DFT results

formula & space group & functional & shear modulus [GPa] & Young's modulus [GPa] \\
\hline
MoCo3B2 & P6/mmm & r²SCAN & 176 & 444 \\